Computed values

1. 3C-carborundum, boron dopant on a carbon site, 3C stacking, S = 1 center with charge +1, roughly C_3v-symmetric: r2SCAN on HSE06 geometries (remark: such values missed their lab check; the ground state is unsure; not corrected for spin contamination) electron spin dipole-dipole part of the fine-structure parameter D 2763 MHz, magnitude of the spin-spin contribution to the fine-structure parameter E 0.00 MHz
2. cubic diamond (carbon), hydrogen interstitial adjacent to a monovacancy, charge state -1, S = 1, approximately C_3v symmetry: r2SCAN on HSE06 geometries (remark: such values missed their lab check; not corrected for spin contamination) electron spin dipole-dipole part of the fine-structure parameter D 3078 MHz, magnitude of the spin-spin contribution to the fine-structure parameter E 0.00 MHz